Computed values

Task: estimate the RPBE result for Fe diffusion within the Σ5 symmetric tilt grain boundary with (310) boundary plane and [001] tilt axis in fcc Cu (remark: the same calculation in r2SCAN missed its lab check).
Answer: substitutional iron energy relative to the most stable iron state there 0.00 eV, energy of the Fe_Cu–V_Cu pair relative to the most stable Fe state there 0.58 eV and energy of the Fe interstitial/interstitialcy relative to the lowest-energy Fe configuration there 0.28 eV